According to PBEsol+D3(BJ), the (001) surface of KBH4 (space group P42/nmc) (9.8 Å film) (remark: doubtful: it includes the strain energy of another functional's geometry) has a surface energy of 0.27 J/m².
At the PBEsol level, orthorhombic GeIn$_{5}$ (space group Cmmm) shows an average DOS within approximately ±0.2 eV of the Fermi level of 0.437 states/eV per atom.
At the LDA level, bismuth at the selenium position ($\mathrm{Bi_{Se}}$) (site 1 of 5) in monoclinic Ge$_{8}$SSe$_{7}$ (space group Cm) (1 in 14) (remark: doubtful: it includes the strain energy of another functional's geometry) shows a substitution energy E$_{sub}$ of 1.68 eV.
At the rVV10 level, monoclinic Pt$_{2}$Se$_{3}$Te (space group P2$_{1}$/m) shows an average DOS within approximately ±0.4 eV of the Fermi level of 0.348 states/eV per atom.
At the PBEsol level, rhombohedral CuO$_{6}$Sn$_{2}$Zn (space group R3) shows an average DOS within approximately ±0.4 eV of the Fermi level of 0.274 states/eV per atom, a spin polarisation near the Fermi level of -87.37 % and a highest spin magnetic moment among all atomic sites of 0.624 μ_B.
At the r2SCAN level, tellurium at the iodine position ($\mathrm{Te_{I}}$) in tetragonal IN$_{3}$Rb$_{2}$ (space group P4/mbm) (1 in 8) shows a net spin magnetisation per cell of 1 μ_B and a highest spin magnetic moment among all atomic sites of 0.769 μ_B.
At the EAM (force field) level, orthorhombic Al$_{2}$CoPdPt$_{5}$ (space group Fmm2) shows a θ$_{D}$ from elastic constants of 285.1 K.
At the HSE06 level, a neutral selenium-site vacancy ($\mathrm{V_{Se}}$) (6-fold site) in a sheet of In$_{3}$Se$_{4}$ (28-atom cell) shows an average DOS within approximately ±0.4 eV of the Fermi level of 0.116 states/eV per atom.